DFT results

compound  symmetry  system  method  remark  structural energy difference relative to the P213 form [meV/atom]
RuGe  F-43m, no. 216  -  PBE  -  794.5
CoSi  P6₃/mmc, no. 194  -  rSCAN  doubtful: it includes the strain energy of another functional's geometry  253.4
FeSi  P6₃/mmc, no. 194  started as NiAs type  CHGNet 0.3.0 (machine-learned potential)  -  81.68
rutile-type SiO₂  -  -  MACE-MPA-0 (machine-learned potential)  -  202.5
RuSi  P6₃/mmc, no. 194  started as NiAs type  PET-OMat-S (machine-learned potential)  -  231.5